Calculated properties

formula & space group & method & result \\
\hline
orthorhombic Co5WTi6 & Cmmm & r2SCAN & volume 13.8 Å³ per atom \\
tetragonal Bi2Sr4Sb & I-42d & r2SCAN+rVV10 & nearest neighbours (Sr–Sb) 3.34 Å; nearest neighbours (Sr–Bi) 3.37 Å \\
tetragonal VHf2Ge2 & P4/mbm & r2SCAN & states at the Fermi level 0.48 per eV per atom \\
ScTe5 & Cm & r2SCAN+rVV10 & unscreened plasma energy of free electrons 3.05 eV; least unscreened plasma energy over polarisations 1.17 eV; lowest plasmon 17.36 eV; sunlight absorbed by an opaque piece 53 %; daylight through a 10 nm film 24 %; width of hyperbolic range 0.36 eV \\
cubic NiMgLa4 & F-43m & r2SCAN & mean Bader basin volume (La) 31.4 Å³; mean Bader basin volume (Mg) 29.1 Å³; mean Bader basin volume (Ni) 26.1 Å³ \\
monoclinic KRbPoSe4 & Cm & r2SCAN+rVV10 & mean Bader charge (Rb) 0.79 e; mean Bader charge (K) 0.82 e; mean Bader charge (Po) 0.49 e; mean Bader charge (Se) -0.53 e \\
Ba2LaTaO6 & R-3 & r2SCAN & hole mass (in the ab plane) 2.7 m_e; hole mass (along c) 3.9 m_e \\
Sr3Ni4In4 & I-43m & r2SCAN & states at the Fermi level 0.57 per eV per atom \\